Computed values

Formula; Case; Functional; Remark; Result
HI adsorbed on Mo(110) already carrying 1.8 CH2CHCHCH2 adsorbates per square nanometre; supercell area of 1.12 nm²; rev-vdW-DF2; "this method missed its lab check on clean surfaces; the layer has a lower arrangement that the search missed"; adsorption energy (negative if bound) -0.86 eV
SiF3CH3/CoSi2(110) with mixed Co/Si termination; -; RPBE//rev-vdW-DF2; the same calculation in rev-vdW-DF2 missed its lab check; "adsorption energy (negative if bound) 0.10 eV; formation energy (against CH4(g), SiH4(g), HF(g) and H2(g)) -3.27 eV"
HCOOH adsorbed on Ir(211) precovered with 1.6 (EtCp) per nm²; 1.82 nm² cell; RPBE//rev-vdW-DF2; the same calculation in rev-vdW-DF2 missed its lab check on clean surfaces; adsorption energy (negative if bound) -0.31 eV
atomic N adsorbed on chlorinated α-Al2O3(0001), with 5.1 terminal Cl and 5.1 bridging OH per nm²; surface concentration 0.73E14 cm-2; r2SCAN+rVV10 in VASP; "not checked against measurements; at best metastable, as a reacted form is lower in r2SCAN+rVV10"; "adsorption energy (negative if bound) -0.08 eV; adsorption energy (against half a free N2 molecule) 4.70 eV"